First-principles data

PET-MAD-S 1.6 (machine-learned potential) gives Fr2ZnCdI6 (space group P-3m1) (remark: without LO-TO splitting) a highest-frequency Γ mode without LO–TO splitting of 156 cm⁻¹. r²SCAN gives FeIr7 (space group Fm-3m, No. 225) (remark: not the ground state; without LO-TO splitting) a highest-frequency Γ mode without LO–TO splitting of 212 cm⁻¹. r²SCAN predicts that B11 TiAu has a density of electronic states g(E) within roughly 0.2 eV on either side of the Fermi level of 0.496 states/eV per atom, a mean magnitude of the group velocity on the Fermi surface of 4.342 10⁵ m/s, an orientationally averaged unscreened plasma frequency of 4.077 eV, an in-plane Drude plasma frequency of 4.516 eV, a Drude plasma energy ħω_p along the c axis of 3.011 eV and a ρ × λ (directional average) of 14.07 10⁻¹⁶ Ω m². GGA-PBEsol gives Mn2OSe (space group I-42d, No. 122) (constrained to the Zn2OSe lattice) (remark: without LO-TO splitting) a highest-frequency Γ mode without LO–TO splitting of 458 cm⁻¹. sX-LDA predicts that BaCu3O4 (space group Cmmm, No. 65) (under uniaxial strain of +4.5% in the [001] direction) (remark: doubtful) has a largest on-site spin moment of 0.777 μB. PET-OMat-S (machine-learned potential) gives K2CaCdBi2 (space group P-4m2, No. 115) an elastic stiffness coefficient c44 of 8.05 GPa, a νH of 0.255, a longitudinal wave speed cL in a polycrystal of 2.543 km/s, a speed of sound (shear waves, polycrystal) of 1.459 km/s and a Debye temperature from elastic constants of 144.1 K. r²SCAN predicts that HfTi2C3 (space group P3m1, No. 156) has an electron effective mass m* of 0.56 m_0. MACE-MPA-0 (machine-learned potential) gives Zr3ScAu4 (space group I4mm, No. 107) (remark: doubtful: the cell and its end members may not have kept one structure) a mixing energy relative to ZrAu and ScAu in the P4/nmm structure of 16.22 meV per atom. WC gives Sc2InN (space group R-3m) a ΔHf of -1.43 eV/atom. OFR2 predicts that SrRuSi3 (space group I4mm, No. 107) has a volume per atom of 18.0 Å^3/atom. PET-MAD-S 1.6 (machine-learned potential) predicts that ordered Sc0.5Al0.5N (space group P4/mmm, No. 123) (biaxial ε∥ = +2.4%, (001) plane) has a volume per atom of 10.3 Å^3/atom. HSE predicts that rock salt aluminum phosphide (space group Fm-3m, No. 225) has a density of electronic states g(E) within roughly 0.2 eV on either side of the Fermi level of 0.246 states/eV per atom and a mean magnitude of the group velocity on the Fermi surface of 6.892 10⁵ m/s.